r²SCAN+rVV10 gives Sn/Ru(0001) surface alloy with 0.25 ML Sn in the top layer (remark: the slab's magnetism may be an artefact; the added element's arrangement is assumed) a work function of 4.7 eV. r²SCAN+rVV10 predicts that the N/Cu(111) adsorption system (θ_N = 1/4 ML) (remark: the added element's arrangement is assumed) has a work function of 6.0 eV.